First-principles data

With DFT-LDA, we obtain for Hf2Ta3C5 (space group C2/m) (-2% uniaxial strain along [010]) a computed band-gap energy of 0.00 eV.